Compound, Space group, Method, Result
C12H28B10Si2, C2/m, r2SCAN+rVV10, distance between the nearest carbon and hydrogen atoms 1.09 Å; distance between the nearest boron and hydrogen atoms 1.18 Å; smallest carbon–carbon separation d_min 1.21 Å; distance between the nearest silicon and carbon atoms 1.85 Å
Ag3Cl5F, P-1, r2SCAN+rVV10, distance between the nearest silver and fluorine atoms 2.14 Å; distance between the nearest silver and chlorine atoms 2.43 Å
C6H16I2N2Pd, C2/c, r2SCAN+rVV10, distance between the nearest hydrogen and carbon atoms 1.09 Å; distance between the nearest nitrogen and carbon atoms 1.48 Å; distance between the nearest nitrogen and palladium atoms 2.13 Å; distance between the nearest palladium and iodine atoms 2.61 Å
LaU2O7, P21/m, r2SCAN+U, distance between the nearest uranium and oxygen atoms 2.01 Å; distance between the nearest lanthanum and oxygen atoms 2.44 Å
Ba-Al-Sn compound Ba3Al2Sn4, C2/m, DFT (r2SCAN), distance between the nearest aluminum and tin atoms 2.77 Å; distance between the nearest barium and tin atoms 3.45 Å
La-Au-Ga-Al compound La2Au3Ga4Al, P-4m2, DFT (r2SCAN), distance between the nearest gold and gallium atoms 2.53 Å; distance between the nearest gallium and aluminum atoms 2.64 Å; distance between the nearest lanthanum and gallium atoms 3.32 Å
Sc-Co-In compound Sc2CoIn8, P4/mmm, DFT (r2SCAN), distance between the nearest cobalt and indium atoms 2.67 Å; smallest indium–indium separation d_min 2.90 Å; distance between the nearest scandium and indium atoms 3.14 Å
Nb-Mn-Rh compound Nb2MnRh9, P4/mmm, DFT (r2SCAN), distance between the nearest niobium and rhodium atoms 2.69 Å; distance between the nearest manganese and rhodium atoms 2.71 Å; smallest rhodium–rhodium separation d_min 2.71 Å